With r²SCAN+rVV10, we obtain for the reaction AlCl3 → AlCl2* + Cl* (dissociative adsorption) on clean a-InGaZnO4 slab (slab area 1.16 nm² per cell) (remark: one patch of a glass that a learned potential made; charges from the smooth valence density) a Bader partial charge q of the Zn reaction center in the transition state of 1.23 e, a Bader partial charge q of the O reaction center in the transition state of -1.43 e, a Bader partial charge q of the Al reaction center in the transition state of 2.44 e and a Bader partial charge q of the Cl reaction center in the transition state of -0.67 e.